DFT results

With DFT-r2SCAN, we obtain for an O atom (bonded to 2 Ga and 1 Zn at 1.84 to 1.93 Å) in amorphous InGaZnO4 of low density (5.53 g/cm³) (defect-free, quenched sample 3) (remark: such values missed their lab check; a learned potential made the glass) a ¹⁷O quadrupole coupling constant (C_Q) of 6.09 MHz and an asymmetry η_Q of the quadrupole coupling tensor of 0.67.